Simulation summary

trigonal C1 N1 Sb2 Zr4 [P3̄m1, trigonal] by r²SCAN -> unscreened Drude plasma energy 3.93 eV, lowest bare plasma energy over all polarisations 3.41 eV, lowest plasmon frequency 17.79 eV, −ε1/ε2 at 633 nm 0.10, solar energy absorption of an opaque layer 44 %, visible transmittance T_vis at a film thickness of 10 nm 31 %
monoclinic In1 La1 S3 [P2₁/m, monoclinic] by r²SCAN -> sulfur 3p occupation number per atom 4.7, centre of gravity of the occupied S 3p states with respect to the top of the valence band -1.99 eV
hexagonal Ag4 Al1 Ba1 [P6̄m2, hexagonal] by r²SCAN -> nearest-neighbour bond length d(Ag–Al) 2.76 angstrom, NN Ag–Ag separation 2.80 angstrom, nearest-neighbour bond length d(Ba–Ag) 3.45 angstrom
tetragonal Ba2 Ga3 Pt4 Zn1 [P4̄m2, tetragonal] by r²SCAN -> average partial charge on barium by Bader partitioning 1.31 e, average partial charge on platinum by Bader partitioning -1.11 e, average partial charge on zinc by Bader partitioning 0.38 e, average partial charge on gallium by Bader partitioning 0.48 e